RuIn$_{15}$Ga$_{16}$Sb$_{32}$ in C2 was studied in r²SCAN+rVV10, where its bulk modulus equals 51 GPa.

Within DFT-r2SCAN, the (01-15) surface of Ba2Sr(AsO4)2 in R-3m is found to have a surface formation energy of 0.64 J m-2.

hR24-WB$_{3}$ (10-14) was studied in r²SCAN+rVV10, where its vacuum work function equals 4.98 eV.

Mg$_{2}$ZnS$_{3}$ (010) in Cc was studied in band alignment (HSE06, as a correction to r²SCAN+rVV10), where its minimum band offset relative to GaAs (HSE06) equals 0.92 eV, its hybrid-functional (HSE06) hole barrier ΔE$_{v}$ from GaAs for the most stable surface equals 1.79 eV and its HSE06 conduction band offset relative to GaAs for the most stable surface equals 0.92 eV.

brownmillerite-type Ca$_{2}$Al$_{2}$O$_{5}$ was studied in G₀W₀@r²SCAN, where its one-shot GW band gap equals 6.43 eV.

Within r²SCAN+rVV10, YAgBi$_{2}$ in P4/nmm is found to have a volume per atom of 25.9 Å³ per atom.

The (331) surface of Co2GaSn in Fm-3m was studied in DFT-r2SCAN, where its vacuum work function equals 4.47 eV.

SrGd$_{2}$O$_{4}$ (302) in Pnma was studied in r²SCAN+rVV10, where its surface formation energy equals 1.31 J m-2.

TlBiTe$_{2}$ (10-14) in R-3m was studied in HSE06, as a correction to r²SCAN+rVV10, where its IP (HSE06) equals 4.48 eV and its EA (HSE06) equals 3.95 eV.

C11b HfPd$_{2}$ (001) was studied in DFT-r2SCAN, where its vacuum work function equals 4.48 eV.

Ti7RuS24 in P1 was studied in r²SCAN+rVV10, where its ρ$_{calc}$ equals 3.34 g/cm³ and its atomization energy per atom equals 4.59 eV atom⁻¹.

Li$_{2}$Se$_{2}$ in P-1 was studied in DFT-HSE06, where its theoretical minimum direct energy gap equals 1.77 eV.